Computed values

formula & space group & case & theory & remark & result \\
\hline
β-Ga$_{2}$O$_{3}$ & C2/m & P$_\text{O}$ center, charge +2, spin 1/2, on the O site with 3 Ga at a mean 1.91 Å, about C1 symmetry, nucleus: O with 3 Ga at 1.82 to 1.92 Å, 3.07 Å from the atom with the most spin & HSE06 & this charge is never the stable one & a$_{iso}$(¹⁷O) -13.1 MHz; axial component of the ¹⁷O hyperfine tensor, (A∥ − A$_{iso}$)/2 -5.10 MHz; quadrupolar coupling constant χ of oxygen-17 6.64 MHz; quadrupole asymmetry parameter 0.18; net spin within the atom's Voronoi cell 0.031 electrons; site-projected net spin of s character (PAW sphere) 0.002 electrons \\
anatase O$_{2}$Ti & - & Ge$_\text{Ti}$ center, charge +1, spin 1/2, about Cs symmetry, nucleus: O with 1 Ge at 1.88 Å and 2 Ti at 1.93 to 2.04 Å, 2.64 Å from the atom with the most spin, mean of 2 alike & r²SCAN on HSE06 geometries & in a test radical the isotropic part was over 25% off the all-electron value & a$_{iso}$(¹⁷O) -10.0 MHz; axial component of the ¹⁷O hyperfine tensor, (A∥ − A$_{iso}$)/2 -9.37 MHz \\